crystal	symmetry	theory	remark	formation energy from the elements [eV/atom]
CeMg2Si2-type As2BaPd2	-	MS2	doubtful: it includes the strain energy of another functional's geometry	-0.8
AgInO	P-42m, #111	LDA	doubtful: it includes the strain energy of another functional's geometry	-0.3